Calculated properties

ordered Hf<sub>0.25</sub>Ti<sub>0.75</sub>N (No. 47) | DFT (PBEsol) | electronic DOS in a window of about ±0.4 eV centered on the Fermi energy 0.386 states/eV per atom
Sc<sub>3</sub>SnS<sub>2</sub> (No. 12) | PET-OMat-S (machine-learned potential) | volume per atom 20.0 Å³/atom
Ti<sub>4</sub>AgAl<sub>5</sub> (No. 123), (110) facet, 4.0 Å thick film | DFT (PBEsol) | surface energy 1.71 J/m^2
Sc<sub>3</sub>Al<sub>3</sub>SiN<sub>5</sub> (No. 8), large pair separation | rMS-RPBEl | calculated energy gap between occupied and unoccupied states 0.000 eV
Pd<sub>4</sub>Cu<sub>3</sub>Sn<sub>2</sub> (No. 12), neutral palladium-site vacancy (V<sub>Pd</sub>) (next to 4 Cu, 4 Pd and 4 Sn), 36-atom supercell, referenced to the pure elements | SevenNet-0 (machine-learned potential) | E<sub>f</sub> 0.86 eV
TaRu<sub>5</sub> (No. 189), (10-10) facet, 8.2 Å thick film | DFT (r2SCAN) | calculated energy gap 0.00 eV
Ti<sub>5</sub>TaCo<sub>6</sub> (No. 65), (010) facet, 6.3 Å thick film | DFT (PBEsol) | electronic DOS in a window of about ±0.2 eV centered on the Fermi energy 0.786 states/eV per atom | maximum site-projected spin moment 0.000 μ_B
NbMoSe<sub>4</sub> (No. 12), two-dimensional crystal, layer count 1 | r²SCAN+D3(BJ) | calculated energy gap 0.00 eV
NbTi<sub>3</sub>O<sub>8</sub> (No. 8), substitutional nitrogen on the oxygen site (N<sub>O</sub>) (site 3 of 8), 1-in-24 replacement | DFT (PBEsol) | electronic DOS in a window of about ±0.4 eV centered on the Fermi energy 0.385 states/eV per atom
RhPoBr (No. 12), two-dimensional crystal, 3L | HSE06+D3 | ionization potential (IP) 5.46 eV
Sc<sub>5</sub>P<sub>4</sub>O (No. 79) | DFT (r2SCAN) | formation energy -1.94 eV per atom
Ba2CaAu (P4mm), Sr substituting for Ba (9-fold site), 1 in 16 | DFT (r2SCAN) | lattice constant a 3.925 Å | c-axis lattice parameter 10.71 Å | average distance from the dopant site to its 9 nearest neighbors 3.627 Å | relative change in volume per atom -0.742 %